Computed values

* P21/c HfO2 with 12.5% of the cations replaced by Sn, fully relaxed, single Hf28Sn4O64 SQS: r2SCAN+rVV10 mean Sn charge state from Bader partitioning, positive for electron loss 2.61 e, mean Hf charge state from Bader partitioning, positive for electron loss 2.72 e, mean O charge state from Bader partitioning, positive for electron loss -1.36 e
* antipolar orthorhombic (Pbca) Hf0.5Zr0.5O2 with Sn on 6.25% of the cation sites and uncompensated vacancies on 3.12% of the O sites, stress-free, one quasi-random Hf15Zr15Sn2O62 cell: r2SCAN+rVV10 mean Sn charge state from Bader partitioning, positive for electron loss 1.45 e, mean Hf charge state from Bader partitioning, positive for electron loss 2.72 e, mean Zr charge state from Bader partitioning, positive for electron loss 2.68 e, mean O charge state from Bader partitioning, positive for electron loss -1.35 e
* amorphous SnO2: r2SCAN (remark: a learned potential made the glass; not checked against measurements) mean Bader partial charge of tin 2.56 e, mean Bader partial charge of oxygen -1.28 e
* non-polar Pbcn phase of ZrO2 with 18.8% of the cations replaced by Sn, fully relaxed, single Zr26Sn6O64 SQS: r2SCAN+rVV10 mean Sn charge state from Bader partitioning, positive for electron loss 2.61 e, mean Zr charge state from Bader partitioning, positive for electron loss 2.70 e, mean O charge state from Bader partitioning, positive for electron loss -1.34 e
* Sn-doped antipolar orthorhombic Pbca Hf0.5Zr0.5O2 with 18.8% of the cation sites occupied by Sn, fully relaxed, single Hf13Zr13Sn6O64 SQS: r2SCAN+rVV10 mean Sn charge state from Bader partitioning, positive for electron loss 2.60 e, mean Hf charge state from Bader partitioning, positive for electron loss 2.73 e, mean Zr charge state from Bader partitioning, positive for electron loss 2.69 e, mean O charge state from Bader partitioning, positive for electron loss -1.35 e
* polar orthorhombic (Pca21) HfO2 with Sn on 6.25% of the cation sites, (111) film at +2% biaxial strain, one quasi-random Hf30Sn2O64 cell: r2SCAN+rVV10 mean Sn charge state from Bader partitioning, positive for electron loss 2.58 e, mean Hf charge state from Bader partitioning, positive for electron loss 2.74 e, mean O charge state from Bader partitioning, positive for electron loss -1.36 e
* HfO2 in the polar orthorhombic Pca2_1 structure doped with Sn at 6.25% of cation sites and containing uncompensated O vacancies at 1.56% of O sites, fully relaxed, single Hf30Sn2O63 SQS: r2SCAN+rVV10 mean Sn charge state from Bader partitioning, positive for electron loss 2.03 e, mean Hf charge state from Bader partitioning, positive for electron loss 2.73 e, mean O charge state from Bader partitioning, positive for electron loss -1.36 e
* tin-doped tetragonal-phase ZrO2 (P42/nmc), doping level 12.5% of cation sites, fully relaxed, single Zr28Sn4O64 SQS: r2SCAN+rVV10 mean Sn charge state from Bader partitioning, positive for electron loss 2.59 e, mean Zr charge state from Bader partitioning, positive for electron loss 2.70 e, mean O charge state from Bader partitioning, positive for electron loss -1.34 e